Task: estimate the HSE06 on r²SCAN geometries result for an O atom (bonded to 1 In and 2 Ga at 1.85 to 2.18 Å) in amorphous InGaZnO4 of low density (5.24 g/cm³) (defect-free, quenched sample 3) (remark: such values missed their lab check; a learned potential made the glass).
Answer: quadrupole coupling C_Q of ¹⁷O 4.52 MHz